r²SCAN gives Sr4As2ClBr (space group P2/m) a cell volume per atom of 32.3 Å3/atom.
r²SCAN predicts that the neutral H interstitial in PtNi3 (space group Cmmm) (simulation box of 32 atoms) has a maximum change in position of a host atom of 0.042 Å.
rev-vdW-DF2 predicts that the Mg2PdAl (0001) surface (space group P63/mmc) (17.2-Å-thick slab) has a vacuum work function of 3.16 eV.
vdW-DF gives pyrochlore indium disilicate an effective mass of electrons of 0.30 mₑ.
r²SCAN predicts that a neutral O interstitial in SrBi2SnO6 (space group R3) (pure-element reservoirs, 30-atom supercell) has a ΔEf of 0.72 eV.
r2SCAN+rVV10 gives Zn on the Ag site in AgCo2GaF8 (space group Cmmm) (site fraction 1/4) (remark: not the ground state) a M_tot per cell of 23 μB and a maximum atom-resolved spin moment of 2.602 μB.
mTASK gives the Tl3ClBr2 (100) surface (space group Immm) (11.5-Å-thick slab) a conduction band minimum below the vacuum level of 1.22 eV.
MVS predicts that Cs2SrMnBr6 (space group P-3m1) has a computed largest energy gap near the Fermi level of 3.322 eV and a computed ε(lowest unoccupied) − ε(highest occupied) of 3.322 eV.
RS-DDH predicts that the neutral Al vacancy (site 2 of 2) in InAl3N4 (space group Amm2) (simulation box of 32 atoms) has a computed ε(lowest unoccupied) − ε(highest occupied) of 1.005 eV, a M_tot per cell of 3 μB and a maximum atom-resolved spin moment of 0.551 μB.
GGA-PBEsol gives VMoF6 (space group P4/mmm) (remark: doubtful: two programs disagree under PBEsol) a magnetic moment of 0.62 Bohr magnetons per atom.
r²SCAN predicts that Zn substituting for Li (site 2 of 3) in Li5HF4 (space group R-3m) (1 in 20) (remark: doubtful: the result may have an error that comes from the set-up or the analysis) has an average distance from the dopant site to its 6 nearest neighbors of 2.158 Å.
vdW-DF2 gives the neutral Te vacancy (site 3 of 3) in Mg2Cd2SeTe3 (space group R3m) (pure-element reservoirs, 32-atom supercell) (remark: doubtful: it includes the strain energy of another functional's geometry) a ΔEf of 1.83 eV.
GGA-PBEsol gives neutral Ti on the Ge site (site 2 of 2) in HfTiGe2O8 (space group Cm) (pure-element reservoirs, 36-atom supercell) a ΔEf of -4.37 eV.
HSE predicts that a neutral Mg-on-La antisite in CaMg2LaAg4 (space group R-3m) (32-atom cell) has a DOS within ~0.4 eV of EF of 0.454 states/eV per atom.
GGA-PBEsol predicts that the neutral Ac vacancy in a sheet of Ac2SiBr2 (simulation box of 35 atoms) has a maximum atom-resolved spin moment of 0.202 μB.
HSE12s gives a neutral B interstitial in InAl2B3N6 (space group Cm) (simulation box of 36 atoms) a computed largest energy gap near the Fermi level of 1.196 eV, a computed ε(lowest unoccupied) − ε(highest occupied) of 0.206 eV, a M_tot per cell of 0.994 μB and a maximum atom-resolved spin moment of 0.269 μB.
HSE gives S on the O site (next to 1 Ge) in CaTiGeO5 (space group C2/c) (site fraction 1/20) a computed largest energy gap near the Fermi level of 4.218 eV and a computed ε(lowest unoccupied) − ε(highest occupied) of 4.218 eV.
r²SCAN predicts that the Sc3CoCu2 (110) surface (space group P4/mmm) (8.9-Å-thick slab) has a vacuum work function of 3.63 eV.
r²SCAN gives BaSrIn2I6 (space group R3) a c33 of 13.89 GPa, a c44 of 4.74 GPa, a Poisson's ratio (Hill) of 0.396, a longitudinal sound speed in the polycrystalline material of 2.058 km/s, a transverse elastic wave velocity in the polycrystal of 0.852 km/s and a ΘD (elastic) of 78.02 K.
WC gives a (110) film of Hf2Au3Cu (thickness ≈ 7 Å, Hg substituted for the outermost Au) a DOS within ~0.2 eV of EF of 0.879 states/eV per atom.
r²SCAN gives Al on the Si site (site 1 of 2) in Ge3Si2C (space group P3m1) (site fraction 1/18) a DOS within ~0.4 eV of EF of 0.072 states/eV per atom.
PET-OMat-S (machine-learned potential) predicts that Ag2SbTe2Se (space group Cmc21) has a shear modulus (VRH average) of 4.06 GPa, an E_Hill of 11.67 GPa, a Poisson's ratio (Hill) of 0.438, a longitudinal sound speed in the polycrystalline material of 2.552 km/s, a transverse elastic wave velocity in the polycrystal of 0.848 km/s and a ΘD (elastic) of 89.61 K.
rVV10 gives K3RbAuBr2Cl (space group Pm) (remark: doubtful: it includes the strain energy of another functional's geometry) an alloy formation enthalpy from the P2/m parent compounds Rb4AuBr2Cl and K4AuBr2Cl of 1.476 meV/atom.
OFR2 gives the ZrTaRu (110) surface (space group I4mm) (11.3-Å-thick slab) a DOS within ~0.2 eV of EF of 0.835 states/eV per atom.
GGA-PBEsol predicts that La5InTe4 (space group I4/m) has a DOS within ~0.4 eV of EF of 0.563 states/eV per atom.
HSE gives a neutral Ir-on-Zn antisite in SrIrZnO5 (space group C2/c) (32-atom cell) a DOS within ~0.4 eV of EF of 0.072 states/eV per atom, a near-EF spin polarization of -97.51 %, a M_tot per cell of 9 μB and a maximum atom-resolved spin moment of 1.149 μB.
r2SCAN+SOC predicts that the Hf2CoN2 (001) surface (space group I4/mmm) (5.8-Å-thick slab) (remark: doubtful: it includes the strain energy of another functional's geometry) has a surface energy of 1.38 J/m2.
BLYP gives Cl on the O site (3-fold site) in SrTi2Nb2O6 (space group Cmmm) (site fraction 1/18) (remark: doubtful: it includes the strain energy of another functional's geometry) a substitution energy E_sub of 3.16 eV.
GGA-PBEsol gives the (100) surface of V5GaAl2 (space group I4/mmm) (7.3 Å film) a vacuum work function of 4.52 eV.
BEEF-vdW gives As on the Al site (12-fold site) in epsilon-Fe5Al8 (site fraction 1/16) a DOS within ~0.4 eV of EF of 0.589 states/eV per atom, a near-EF spin polarization of -46.67 %, a M_tot per cell of 15.8 μB and a maximum atom-resolved spin moment of 1.974 μB.
r²SCAN gives RhTaO4 (space group P2/c) a heat of formation of -2.16 eV per atom.
r2SCAN+SOC gives the Cs2PaF7 (001) surface (space group C2/c) (10.4-Å-thick slab) (remark: doubtful: it includes the strain energy of another functional's geometry) a surface energy of 0.20 J/m2.